Within evGW0, BaZnOTe in #156 is found to have a theoretical band gap E_g of 3.5 eV. Within r2SCANh, thortveitite-type cadmium diarsenate is found to have a theoretical band gap E_g of 3.5 eV. YSc2N3 in #164 was studied in G0W0 with spin-orbit coupling, where its theoretical band gap E_g equals 1.1 eV. Within r2SCANh, Ga8O5(BO4)(BO3)3 in #8 is found to have a theoretical band gap E_g of 4.6 eV. In the lab, Ga8O5(BO4)(BO3)3 (C2/m) shows a band gap of 4.46 eV (powder, sol-gel synthesis).